Calculated properties

When SiGe (C2/c) is calculated with PBEsol, the energy relative to the Pmma order is -2.886 meV/atom.